Computed values

Crystal, Space group, System, Functional, Remark, Result
monoclinic Ga2In5P2As5, Cm, "cadmium substituting for indium (site 1 of 5), 1-in-20 replacement", r2SCAN, -, calculated widest gap near the Fermi level 0.250 eV; calculated gap between filled and empty levels 0.000 eV
tetragonal CdNa2GeSe4, I-4, "gallium substituting for germanium, 1-in-4 replacement", PBEsol, -, substitution energy 0.37 eV
ZnVO3, Pnma, "(001) surface, 7.5 Å film", HSE06, doubtful: it includes the strain energy of another functional's geometry, surface energy 1.07 J/m2
In3AsSb2, C2/m, -, r2SCAN, -, density of states within about 0.4 eV of the Fermi level 0.346 states/eV per atom
monoclinic AgBrCl, Cm, "free-standing 2D crystal, 1L nanosheet", HSE06+D3(BJ), -, calculated band gap 0.00 eV
melilite-type V2CoK2O7, -, "neutral vacant oxygen site (next to 1 Co and 1 V), cell size N_atoms = 24", PBEsol+U, -, net spin moment of the cell 6 μB; largest spin moment on one atom 2.674 μB
trigonal BiCdCsBr6, P312, -, PET-OMAD-S (machine-learned potential), -, shear modulus (Hill average) 4.63 GPa; Young's modulus (Hill average) 12.32 GPa; elastic constant C11 21.90 GPa; elastic constant C12 12.64 GPa; elastic constant C13 6.46 GPa; elastic constant C33 16.86 GPa
Ba2CaRuO6, Fm-3m, -, MACE-MPA-0 (machine-learned potential), not the ground state, formation energy -2.32 eV/atom
hexagonal Ni5Yb, P6/mmm, "iron substituting for nickel (8-fold site), 1-in-30 replacement", r2SCAN, 4f moments left out, density of states within about 0.4 eV of the Fermi level 0.984 states/eV per atom; spin polarisation near the Fermi level -61.57 %; net spin moment of the cell 16.95 μB; largest spin moment on one atom 2.979 μB
Ti2PdSi2, P4/mbm, -, PBEsol, -, volume 14.5 Å³/atom
monoclinic La2InScSe6, Pm, -, PBEsol+D3(BJ)-ATM, doubtful: it includes the strain energy of another functional's geometry, energy of mixing from ScLaSe3 and InLaSe3 in the P21/m structure 19.5 meV/atom
(11-20)-oriented hexagonal Ir3Mn surface, P-6m2, 4.0 Å thin film, r2SCAN, -, density of states within about 0.2 eV of the Fermi level 1.170 states/eV per atom; spin polarisation near the Fermi level 14.46 %; largest spin moment on one atom 3.119 μB